{"compound": "VSb2", "space_group": "I4/mcm", "system": "on the lattice of FeSb2", "method": "PBEsol", "lowest optical phonon at the zone centre (negative if imaginary) [cm⁻¹]": 111.4}
{"compound": "BaLu4O8Pb", "space_group": "#38", "system": "biaxially strained by -3% in the (001) plane", "method": "PBEsol", "lowest optical phonon at the zone centre (negative if imaginary) [cm⁻¹]": 32.26, "mean electronic relative permittivity": 5.090, "long-wavelength refractive index (mean over directions)": 2.256}
{"compound": "Al2Cu2SSe3", "space_group": "#5", "method": "LDA", "lowest optical phonon at the zone centre (negative if imaginary) [cm⁻¹]": 55.21}
{"compound": "Pb3SeSn2Te4", "space_group": "#107", "method": "r2SCAN", "lowest optical phonon at the zone centre (negative if imaginary) [cm⁻¹]": -41.31}
{"compound": "Zn2SnPbSb4", "space_group": "I-4", "system": "at 6 GPa", "method": "r2SCAN", "lowest optical phonon at the zone centre (negative if imaginary) [cm⁻¹]": 26.25}
{"compound": "Rh3Sn", "space_group": "I4/mmm", "system": "-1% biaxial strain in the (100) plane", "method": "SevenNet-l3i5 (machine-learned potential)", "lowest optical phonon at the zone centre (negative if imaginary) [cm⁻¹]": 103.0}
{"compound": "HfO5Sc2", "space_group": "#15", "method": "PBEsol", "lowest optical phonon at the zone centre (negative if imaginary) [cm⁻¹]": 107.3, "mean electronic relative permittivity": 4.650, "long-wavelength refractive index (mean over directions)": 2.156}
{"compound": "Ta2NbAsB2", "space_group": "Amm2", "system": "on the lattice of Ta2NbAsP2", "method": "PBEsol", "lowest optical phonon at the zone centre (negative if imaginary) [cm⁻¹]": 77.99}
{"compound": "As4B3In", "space_group": "#115", "method": "LDA", "lowest optical phonon at the zone centre (negative if imaginary) [cm⁻¹]": 49.82}
{"compound": "BiS3Sc", "space_group": "#11", "method": "PET-OMAD-S (machine-learned potential)", "lowest optical phonon at the zone centre (negative if imaginary) [cm⁻¹]": 43.88, "mean lattice thermal conductivity at 300 K [W/(m K)]": 3.275, "mean lattice thermal conductivity at 300 K with a single isotope of each element [W/(m K)]": 3.279}
{"compound": "P3PbSbSn2Zn", "space_group": "#1", "system": "biaxially strained by -0.5% in the (100) plane", "method": "PBEsol", "lowest optical phonon at the zone centre (negative if imaginary) [cm⁻¹]": 49.61}
{"compound": "InS4Sb", "space_group": "#10", "system": "[010] axis strained uniaxially by -0.5%", "method": "MACE-MPA-0+D3(BJ) (machine-learned potential)", "remark": "doubtful: it relaxed to a cell whose proportions differ from the given one's by over 8%", "lowest optical phonon at the zone centre (negative if imaginary) [cm⁻¹]": 74.50}
{"compound": "NbRh2Al3", "space_group": "P4/mmm", "method": "PET-MAD-S 1.6 (machine-learned potential)", "lowest optical phonon at the zone centre (negative if imaginary) [cm⁻¹]": 111.0}
{"compound": "GeSi3", "space_group": "P-4m2", "method": "PBEsol", "lowest optical phonon at the zone centre (negative if imaginary) [cm⁻¹]": 116.0, "lattice thermal conductivity across the c axis at 300 K [W/(m K)]": 75.53, "experimental value": "Si0.75Ge0.25 (alloy, amorphous): thermal conductivity = 0.76 W/(m K) (298 K, sputtered film, out-of-plane)"}
{"compound": "S2Si", "space_group": "#33", "system": "biaxially strained by -0.75% in the (001) plane", "method": "HISS", "lowest optical phonon at the zone centre (negative if imaginary) [cm⁻¹]": 96.28}
{"compound": "LaO6PbSb", "space_group": "#149", "method": "PBEsol", "lowest optical phonon at the zone centre (negative if imaginary) [cm⁻¹]": 88.30, "mean electronic relative permittivity": 4.514, "long-wavelength refractive index (mean over directions)": 2.125, "birefringence (extraordinary less ordinary index)": -0.161}
{"compound": "Ca2YS3", "space_group": "P-3m1", "system": "-1.5% uniaxial strain along [0001]", "method": "r2SCAN", "lowest optical phonon at the zone centre (negative if imaginary) [cm⁻¹]": 122.6}
{"compound": "Ba3GeN", "space_group": "#221", "method": "PET-OMAD-S (machine-learned potential)", "lowest optical phonon at the zone centre (negative if imaginary) [cm⁻¹]": -109.1}
{"compound": "Cu4YZn2", "space_group": "#139", "system": "biaxially strained by +2.25% in the (001) plane", "method": "HSE06", "lowest optical phonon at the zone centre (negative if imaginary) [cm⁻¹]": 88.32}
{"compound": "tetragonal FOY", "system": "sheared by +1.5% between the [110] and [001] axes", "method": "PBEsol", "lowest optical phonon at the zone centre (negative if imaginary) [cm⁻¹]": 130.3, "mean electronic relative permittivity": 3.454, "long-wavelength refractive index (mean over directions)": 1.858, "experimental value": "unstrained FOY (tetragonal, P4/nmm): refractive index = 1.682 (at 589 nm, least principal value)"}
{"compound": "α′-Ag3In", "system": "sheared by +2.25% between the [001] and [110] axes", "method": "PET-MAD-S 1.6 (machine-learned potential)", "lowest optical phonon at the zone centre (negative if imaginary) [cm⁻¹]": 91.60}
{"compound": "tetragonal AgInS2", "system": "sheared by +1.5% between the [100] and [001] axes", "method": "CHGNet 0.3.0 (machine-learned potential)", "lowest optical phonon at the zone centre (negative if imaginary) [cm⁻¹]": 15.53}
{"compound": "Ba3O8Sb2", "space_group": "#166", "system": "in the Ba3As2O8 lattice", "method": "r2SCAN+D3(BJ)", "lowest optical phonon at the zone centre (negative if imaginary) [cm⁻¹]": -44.75, "mean electronic relative permittivity": 3.691, "long-wavelength refractive index (mean over directions)": 1.921, "birefringence (extraordinary less ordinary index)": 0.057}
{"compound": "CuLaS2", "space_group": "#51", "method": "HSE06", "lowest optical phonon at the zone centre (negative if imaginary) [cm⁻¹]": 28.86}
{"compound": "WC-type NNb", "system": "sheared by +2.4% between the [11-20] and [0001] axes", "method": "SOGGA", "lowest optical phonon at the zone centre (negative if imaginary) [cm⁻¹]": 511.9}
{"compound": "Al3As4In3Sb2", "space_group": "#156", "system": "pressurized to 2 GPa", "method": "HSE06", "lowest optical phonon at the zone centre (negative if imaginary) [cm⁻¹]": 30.66}
{"compound": "ordered Cd0.25Zn0.75S", "space_group": "#38", "system": "biaxially strained by +1.6% in the (001) plane", "method": "r2SCAN", "lowest optical phonon at the zone centre (negative if imaginary) [cm⁻¹]": 54.26, "mean electronic relative permittivity": 5.480, "long-wavelength refractive index (mean over directions)": 2.341}
{"compound": "Nb3W", "space_group": "#223", "system": "sheared by +1.12% between the [001] and [110] axes", "method": "HSE06", "lowest optical phonon at the zone centre (negative if imaginary) [cm⁻¹]": 83.82}
{"compound": "Mg2O4SnZn", "space_group": "#25", "method": "r2SCAN", "lowest optical phonon at the zone centre (negative if imaginary) [cm⁻¹]": 97.97, "mean electronic relative permittivity": 5.233, "long-wavelength refractive index (mean over directions)": 2.288}
{"compound": "AsB3N2", "space_group": "#119", "method": "r2SCAN", "lowest optical phonon at the zone centre (negative if imaginary) [cm⁻¹]": 274.2, "mean lattice thermal conductivity at 300 K [W/(m K)]": 97.36, "lattice thermal conductivity across the c axis at 300 K [W/(m K)]": 115.5, "mean lattice thermal conductivity at 300 K with a single isotope of each element [W/(m K)]": 101.0}
{"compound": "Co2Si", "space_group": "#225", "method": "HSE06", "remark": "doubtful: the result may have an error that comes from the set-up or the analysis", "lowest optical phonon at the zone centre (negative if imaginary) [cm⁻¹]": -368.3}
{"compound": "SiV5", "space_group": "#65", "system": "pressurized to 4.5 GPa", "method": "PBEsol", "lowest optical phonon at the zone centre (negative if imaginary) [cm⁻¹]": 141.3}